Simulation summary

V_O defect in amorphous In-Ga oxide, In/Ga = 3/1, N = 180 atoms, sample 8 | HSE06 (relaxed in HSE06) + transition-state theory with r2SCAN prefactors (remark: a learned potential made the glass; not checked against measurements; corrected for the glass's own relaxation) | common logarithm of the pre-exponential diffusion constant D₀ in cm² s⁻¹, charge state +2, 100 to 400 °C: 0.6
vacant O site in amorphous Ga2O3, N = 180 atoms, sample 4 | DD-PBE0 + transition-state theory with r2SCAN prefactors (remark: a learned potential made the glass; not checked against measurements; corrected for the glass's own relaxation; a lower path may be missing) | common logarithm of the pre-exponential diffusion constant D₀ in cm² s⁻¹, charge state +2, 100 to 400 °C: -0.3